Calculated properties

CdI2-type SiS₂
functional: PET-MAD-S 1.6+D3(BJ) (machine-learned potential)
mean κ_lat (T = 300 K): 20.27 W/mK
κL (⊥ c, 300 K): 29.27 W/mK
phonon thermal conductivity along the c-axis at 300 K: 2.283 W/mK
lattice thermal conductivity (κxx + κyy + κzz)/3 at 300 K with one isotope per element: 20.50 W/mK

Cd₃Se₂S (space group Cmc2₁, #36)
functional: PBEsol
mean κ_lat (T = 300 K): 7.229 W/mK
lattice thermal conductivity (κxx + κyy + κzz)/3 at 300 K with one isotope per element: 7.399 W/mK